Simulation summary

When the gas-phase dissociative electron attachment e⁻ + Mo(CO)3(CNMe) → Mo(CO)3⁻ + CNMe (CNMe: methyl isocyanide) is calculated with ωB97M-V//ωB97X-D3(BJ) (remark: not checked against measurements), the thermochemical threshold Eth(0 K) is 0.58 eV.

We ran r2SCAN-D4//ωB97X-D3(BJ) on the gas-phase dissociative electron attachment e⁻ + AlMe2Et → AlMe2⁻ + C2H5 (remark: not checked against measurements) and found that its thermochemical threshold Eth(0 K) is 2.25 eV.

We ran r2SCAN-D4//ωB97X-D3(BJ) on the gas-phase dissociative ionization e⁻ + MoCl4(OtBu) → MoCl4⁺ + OtBu + 2 e⁻ (remark: not checked against measurements) and found that its thermochemical threshold Eth(0 K) is 11.12 eV.

We ran r2SCAN-D4//ωB97X-D3(BJ) on dissociative electron ionisation of isolated In(SH) (products: In, SH⁺, 2 e⁻) (remark: not checked against measurements) and found that its thermochemical threshold Eth(0 K) is 13.57 eV.

When the gas-phase dissociative electron attachment e⁻ + InEt3 → InEt2⁻ + C2H5 is calculated with CCSD(T)//ωB97X-D3(BJ) (remark: not checked against measurements), the thermochemical threshold Eth(0 K) is 1.13 eV.

We ran PBE0-D3(BJ)//ωB97X-D3(BJ) on the gas-phase dissociative ionization e⁻ + Fe(dmbd)(CO)2 → Fe(dmbd)(CO)⁺ + CO + 2 e⁻ (dmbd: 2,3-dimethylbutadiene) (remark: not checked against measurements; a ground state's spin is unsure) and found that its thermochemical threshold Eth(0 K) is 7.51 eV.

We ran B2GP-PLYP-D3(BJ)//ωB97X-D3(BJ) on the gas-phase dissociative electron attachment e⁻ + 1,3-C4F6 → C2F3⁻ + C2F3 (parent molecule: hexafluoro-1,3-butadiene) (remark: not checked against measurements) and found that its thermochemical threshold Eth(0 K) is 3.13 eV.

We ran PBE0-D3(BJ)//ωB97X-D3(BJ) on the gas-phase dissociative electron attachment e⁻ + ZnEt(OMe) → ZnEt⁻ + OCH3 (remark: not checked against measurements) and found that its thermochemical threshold Eth(0 K) is 2.73 eV.

When the gas-phase EI fragmentation pathway HOBr + e⁻ → OH + Br⁺ + 2e⁻ is calculated with PBE0-D3(BJ)//ωB97X-D3(BJ) (remark: not checked against measurements), the thermochemical threshold Eth(0 K) is 13.79 eV.

We ran B2GP-PLYP-D3(BJ)//ωB97X-D3(BJ) on the gas-phase dissociative electron attachment e⁻ + Sn(hmds)2 → Sn(hmds)⁻ + hmds (hmds: bis(trimethylsilyl)amido) (remark: not checked against measurements) and found that its thermochemical threshold Eth(0 K) is 2.48 eV.

When the gas-phase dissociative electron attachment e⁻ + SiF3(StBu) → SiF3 + StBu⁻ is calculated with B2GP-PLYP-D3(BJ)//ωB97X-D3(BJ) (remark: not checked against measurements), the thermochemical threshold Eth(0 K) is 2.04 eV.

When the reaction InCl2(NSi2H6)(g) + e⁻ → InCl2⁺(g) + NSi2H6(g) + 2e⁻ is calculated with PBE0-D3(BJ)//ωB97X-D3(BJ) (remark: not checked against measurements), the thermochemical threshold Eth(0 K) is 11.19 eV.

We ran CCSD(T)//ωB97X-D3(BJ) on the gas-phase dissociative electron attachment e⁻ + P(OEt)2 → P(OEt)⁻ + OEt (remark: not checked against measurements; a structure keeps a stray imaginary mode) and found that its thermochemical threshold Eth(0 K) is 2.93 eV.

We ran r2SCAN-D4//ωB97X-D3(BJ) on dissociative electron capture by gaseous SiF2Cl to give SiF2⁻ and atomic chlorine (remark: not checked against measurements) and found that its thermochemical threshold Eth(0 K) is 2.49 eV.

When the gas-phase dissociative ionization e⁻ + ZrEtCl3 → ZrEtCl2⁺ + Cl + 2 e⁻ is calculated with CCSD(T)//ωB97X-D3(BJ) (remark: not checked against measurements), the thermochemical threshold Eth(0 K) is 11.89 eV.

We ran PBE0-D3(BJ)//ωB97X-D3(BJ) on the gas-phase reaction e + V(O)H3 → V(O)H2⁺ + H + 2e with rearrangement of the fragment ion (remark: not checked against measurements) and found that its thermochemical threshold Eth(0 K) is 9.29 eV.

When the reaction Pt(CO)2(NH3)(g) + e⁻ → Pt(CO)(NH3)⁺(g) + CO(g) + 2e⁻ is calculated with r2SCAN-D4//ωB97X-D3(BJ) (remark: not checked against measurements), the thermochemical threshold Eth(0 K) is 9.01 eV.

We ran B2GP-PLYP-D3(BJ)//ωB97X-D3(BJ) on the gas-phase EI fragmentation RuO(OH) + e⁻ → [Ru(OH)]⁺ + O + 2e⁻ (remark: not checked against measurements; a ground state's spin is unsure) and found that its thermochemical threshold Eth(0 K) is 13.16 eV.

When the gas-phase dissociative electron attachment e⁻ + Nb(NtBu)Br → Nb(NtBu) + Br⁻ is calculated with ωB97M-V//ωB97X-D3(BJ) (remark: not checked against measurements), the thermochemical threshold Eth(0 K) is 0.86 eV.

We ran B2GP-PLYP-D3(BJ)//ωB97X-D3(BJ) on the gas-phase dissociative electron attachment e⁻ + GaH2(SMe) → GaH2 + SMe⁻ (remark: not checked against measurements) and found that its thermochemical threshold Eth(0 K) is 1.84 eV.

When the gas-phase ion-pair formation e⁻ + GeMe(SiH3) → GeMe⁺ + SiH3⁻ + e⁻ is calculated with ωB97M-V//ωB97X-D3(BJ) (remark: not checked against measurements), the thermochemical threshold Eth(0 K) is 7.85 eV.

We ran ωB97M-V//ωB97X-D3(BJ) on dissociative electron capture by gaseous MoCl(CO) to give Mo(CO)⁻ and atomic chlorine (remark: not checked against measurements; a ground state's spin is unsure; spin-contaminated) and found that its thermochemical threshold Eth(0 K) is 4.03 eV.

We ran PBE0-D3(BJ)//ωB97X-D3(BJ) on electron-impact dissociative attachment of SnFI2 gas forming SnFI and I⁻ (remark: not checked against measurements) and found that its thermochemical threshold Eth(0 K) is -2.01 eV.

We ran B2GP-PLYP-D3(BJ)//ωB97X-D3(BJ) on electron-impact dissociative attachment of GeCl3(NH2) gas forming GeCl2(NH2) and Cl⁻ (remark: not checked against measurements) and found that its thermochemical threshold Eth(0 K) is 0.33 eV.